DFT results

1. Ba₃BiI₃ (barium bismuth iodide) (Pm3̄m): HSE06 calculated least direct gap 1.30 eV, calculated band gap with spin-orbit coupling 0.80 eV, calculated least direct gap with spin-orbit coupling 0.80 eV
2. CmHO (F-43m): r2SCAN calculated least direct gap 2.89 eV
3. LaCrO₄F (C2/m): r2SCAN calculated least direct gap 2.98 eV
4. Li₃Y₂PuS₆ (lithium yttrium plutonium sulfide) (C2/m): HSE06 calculated least direct gap 2.55 eV
5. CsAlSnF6 (Cm): HSE06 calculated least direct gap 6.29 eV, calculated band gap with spin-orbit coupling 5.69 eV, calculated least direct gap with spin-orbit coupling 6.23 eV
6. TlThBr₅ (thallium thorium bromide) (Immm): HSE06 calculated least direct gap 4.39 eV, calculated band gap with spin-orbit coupling 3.80 eV, calculated least direct gap with spin-orbit coupling 4.20 eV
7. NaOsF₆ (sodium osmium fluoride) (Fm3̄m): HSE06 calculated least direct gap 3.76 eV
8. BiAlSCl₄ (I4̄): r2SCAN+rVV10 calculated least direct gap 3.24 eV, calculated band gap with spin-orbit coupling 2.11 eV
9. LiLaF4 (I41/a): r2SCAN calculated least direct gap 7.59 eV
10. C₁₃H₁₅NO₆ (P2₁): r2SCAN+rVV10 calculated least direct gap 2.90 eV
11. RbHgScF6 (P312): HSE06 calculated least direct gap 5.41 eV, calculated band gap with spin-orbit coupling 5.26 eV, calculated least direct gap with spin-orbit coupling 5.28 eV
12. Bi2NiGeO6 (R3): r2SCAN+U calculated least direct gap 3.44 eV, calculated band gap with spin-orbit coupling 2.93 eV
13. Cd₄SeS₃ (R3m): HSE06 calculated least direct gap 1.71 eV, calculated band gap with spin-orbit coupling 1.61 eV
14. La₃FeGaS₇ (lanthanum iron gallium sulfide) (P6₃): HSE06 calculated least direct gap 2.93 eV
15. C10H9BrClNO2 (P21): HSE06 calculated least direct gap 4.91 eV, calculated band gap with spin-orbit coupling 4.91 eV
16. LiInCr₄S₈ (lithium indium chromium sulfide) (F4̄3m): r2SCAN calculated least direct gap 1.25 eV